Simulation summary

## FePd9 (#187), with the lattice vectors of FeCo9
revPBE results
net magnetic moment μ: 0.31 μB per atom

## ordered In0.5Ga1.5O3 (#8), ε_biax = -1% in the (010) plane
r2SCAN results
remark: doubtful
directionally averaged hole effective mass (harmonic mean): 3.497 mₑ

## Sc6CdB2Sb (#123), with the lattice vectors of Sc6InB2Sb
PBE results
calculated bandgap energy: 0.00 eV

## ordered In0.5Al1.5O3 (#148)
HSE06@PBE results
calculated bandgap energy: 5.23 eV

## NaYZr2O6 (#38)
PET-OMat-S (machine-learned potential) results
mean atomic volume: 14.3 A^3/atom

## β-quartz germanium dioxide
PBEsol results
conduction-band effective mass: 0.39 mₑ

## MoFePtNi (#99)
LAK results
remark: doubtful: it includes the strain energy of another functional's geometry
formation enthalpy: -0.12 eV/atom

## ordered Sc0.5Al0.5N (#166), +2% equibiaxial strain in (11-20), other strain components zero
PET-OMat-S (machine-learned potential) results
remark: without LO-TO splitting
highest-frequency Γ mode without LO–TO splitting: 638 cm⁻¹